Calculated properties

r2SCAN+U gives triclinic Ba2Cu2RhF12 in P-1 a ⟨q_Bader⟩(Ba) of 1.78 e, a ⟨q_Bader⟩(Cu) of 1.44 e, a ⟨q_Bader⟩(Rh) of 2.00 e and a ⟨q_Bader⟩(F) of -0.70 e. DFT-HSE06 gives orthorhombic NiPNO5 in Pmn2_1 a calculated minimum direct band gap of 2.82 eV. r2SCAN+U shifted to the HSE06 gap predicts that monoclinic Ca2CrO3(PO4) in Cm has a calculated blueshift of the absorption onset from the bandgap of 0.19 eV, a lowest photon energy with direct absorption coefficient α_dir ≥ 10 μm⁻¹ of 4.33 eV, an optical absorption coefficient for vertical transitions at a wavelength of 589 nm of 0.00 per μm and an ideal solar cell efficiency η (thickness L = 0.5 μm, direct absorption) of 4.6 %. DFT-r2SCAN gives Ca2Pd2In in Cmmm a DOS at the Fermi level of 0.43 per eV per atom. DFT-r2SCAN predicts that B20 PdAl has an ε″ (interband, 3 eV) of 17 and an ε″ (interband, 5 eV) of 6.6. DFT-r2SCAN gives rhombohedral Rb2Ca(SeO3)2 in R-3m an energy separation between the two highest valence bands of 0.16 eV. DFT-r2SCAN gives monoclinic Ag2AuAl in C2/m a ρλ figure of merit along the worst transport axis of 12.2 ×10⁻¹⁶ Ω m². r2SCAN+U+rVV10 gives triclinic C14H28CoN2O12 in P-1 an effective density of states at the valence band edge at 300 K of 3.8e+20 cm⁻³, a splitting between the top valence band and the next same-spin band of 0.48 eV and an energy spacing ΔE between the α- and β-spin valence-band tops of 0.12 eV.